First-principles data

Co3PdNi6 (space group P21/m) by DFT (PBEsol) -> softest optical mode frequency at q = 0 (negative if unstable) 113.1 cm^-1
Co2RhSc3Ge3 (space group Amm2) by PET-OMat-S (machine-learned potential) -> softest optical mode frequency at q = 0 (negative if unstable) 85.91 cm^-1
MoTaB (space group Cmcm) by DFT (PBEsol) -> softest optical mode frequency at q = 0 (negative if unstable) 132.0 cm^-1
Nb3Ta2Zr (space group P4/mmm) by PET-OMAD-S (machine-learned potential) -> softest optical mode frequency at q = 0 (negative if unstable) 49.85 cm^-1
Sn2ZrS4Se2 (space group C2/m) by PET-MAD-S 1.6+D3(BJ) (machine-learned potential) -> softest optical mode frequency at q = 0 (negative if unstable) 50.98 cm^-1
BaCaPt (space group P4/nmm) by MACE-MPA-0 (machine-learned potential) -> softest optical mode frequency at q = 0 (negative if unstable) 42.87 cm^-1
BaVNiP2 (space group I-4m2) by MACE-MPA-0 (machine-learned potential) -> softest optical mode frequency at q = 0 (negative if unstable) 87.02 cm^-1
CoFe4Mn (space group P3m1) by DFT (r2SCAN) -> softest optical mode frequency at q = 0 (negative if unstable) 105.8 cm^-1
TiHfN (space group C2/m) by DFT (PBEsol) -> softest optical mode frequency at q = 0 (negative if unstable) 124.5 cm^-1
SnCs2Br4I2 (space group I4/mmm) by PET-OMat-S+D3(BJ) (machine-learned potential) -> softest optical mode frequency at q = 0 (negative if unstable) 17.12 cm^-1
In2CuSe3Cl (space group Cm) by DFT (PBEsol) -> softest optical mode frequency at q = 0 (negative if unstable) 39.04 cm^-1
GaNiAg2F8 (space group Cmmm) by DFT (PBEsol) -> softest optical mode frequency at q = 0 (negative if unstable) 30.37 cm^-1